gaseous Co(CO)2(NO)(SMe2), name: dicarbonyl(dimethyl sulfide)(nitrosyl)cobalt by ωB97X-D3(BJ) → angle N-Co-S 110 deg